Relaxed structures from a DFT study of the reaction CH3CH(CH3)OH* → CH3CH(CH3)O* + H* on Mo(110) precovered with 8.0 Cl per nm²

They can include metastable forms and reference structures, such as a clean host or a free molecule. Learned potentials proposed many of the starting structures, and made any amorphous part.

A slab (Cl9Mo64), relaxed in rev-vdW-DF2 with the first 32 atoms held:
73
Lattice="10.9074 0 0 -3.6358 10.2836 0 0 0 25" pbc="T T F"
Mo 0 0 6
Mo 2.727 0 6
Mo 5.454 0 6
Mo 8.181 0 6
Mo -0.909 2.571 6
Mo 1.818 2.571 6
Mo 4.545 2.571 6
Mo 7.272 2.571 6
Mo -1.818 5.142 6
Mo 0.909 5.142 6
Mo 3.636 5.142 6
Mo 6.363 5.142 6
Mo -2.727 7.713 6
Mo 0 7.713 6
Mo 2.727 7.713 6
Mo 5.454 7.713 6
Mo 0.909 1.285 8.226
Mo 3.636 1.285 8.226
Mo 6.363 1.285 8.226
Mo 9.089 1.285 8.226
Mo 0 3.856 8.226
Mo 2.727 3.856 8.226
Mo 5.454 3.856 8.226
Mo 8.181 3.856 8.226
Mo -0.909 6.427 8.226
Mo 1.818 6.427 8.226
Mo 4.545 6.427 8.226
Mo 7.272 6.427 8.226
Mo -1.818 8.998 8.226
Mo 0.909 8.998 8.226
Mo 3.636 8.998 8.226
Mo 6.363 8.998 8.226
Mo 4.539 2.571 10.446
Mo 7.277 2.564 10.449
Mo 9.081 5.155 10.448
Mo -0.011 7.723 10.431
Mo 5.471 7.692 10.419
Mo -0.911 10.267 10.432
Mo 5.454 0 10.454
Mo 8.175 0.013 10.508
Mo 10.904 0.006 10.45
Mo 1.829 2.569 10.472
Mo 9.999 2.561 10.499
Mo 0.934 5.128 10.484
Mo 3.64 5.133 10.469
Mo 6.375 5.155 10.463
Mo 2.724 7.713 10.465
Mo 8.171 7.7 10.504
Mo 5.425 3.799 12.529
Mo 3.675 8.934 12.545
Mo 3.64 1.333 12.562
Mo 9.106 1.27 12.648
Mo -0.021 3.912 12.554
Mo 1.746 6.47 12.553
Mo -1.802 9.066 12.557
Mo 1.006 1.255 12.671
Mo 6.34 1.267 12.741
Mo 8.167 3.838 12.654
Mo -0.822 6.404 12.688
Mo 4.536 6.416 12.679
Mo 7.244 6.398 12.654
Mo 0.911 9.02 12.685
Mo 6.336 8.966 12.675
Mo 2.784 3.863 12.928
Cl 10.426 0.272 14.574
Cl 7.847 2.234 14.599
Cl 4.333 2.709 14.611
Cl 1.023 3.103 14.619
Cl 8.611 5.479 14.568
Cl 2.925 5.818 14.603
Cl 5.985 7.313 14.616
Cl -0.673 8.33 14.607
Cl 2.506 9.674 14.585
